Simulation summary

[PBEsol, of the electrons alone] Al3O6Sc (space group P1, #1): index of refraction = 1.686, n_max − n_min = 0.072
[r²SCAN, of the electrons alone] CaBr2Cl4 (space group P2/m): index of refraction = 1.928
[r²SCAN, of the electrons alone] As3Cd2KMg2 (space group P-4m2, #115): index of refraction = 2.908, n_max − n_min = 0.348
[r²SCAN, of the electrons alone, at long wavelengths] NaO6Te2 (space group P2, #3): index of refraction = 1.890, n_max − n_min = 0.447
[r²SCAN, of the electrons alone, at long wavelengths] zirconium phosphite (space group P-3m1, #164): index of refraction = 1.703, n_max − n_min = 0.126
[r²SCAN, of the electrons alone, at long wavelengths] MoO8V2 (space group Cm, #8): index of refraction = 2.291, n_max − n_min = 0.594
[r²SCAN, of the electrons alone, at long wavelengths] delafossite CuLaO2 (space group R-3m, #166): index of refraction = 2.138, n_max − n_min = 0.138
[r²SCAN, of the electrons alone] NaPb2RbTe3 (space group R3m, #160): index of refraction = 3.053, n_max − n_min = 0.801
[r²SCAN, of the electrons alone, at long wavelengths] Ca2AlAsO6 (space group P21/c): index of refraction = 1.924, n_max − n_min = 0.009
[r²SCAN, of the electrons alone, at long wavelengths] BaNbVO6 (space group Pc): index of refraction = 2.211, n_max − n_min = 0.164
[r²SCAN, of the electrons alone, at long wavelengths] Na3ScGe2O7 (space group Pnma): index of refraction = 1.723, n_max − n_min = 0.021
[r²SCAN, of the electrons alone, at long wavelengths] F7SmZr (space group P2_1/c, #14): index of refraction = 1.499, n_max − n_min = 0.009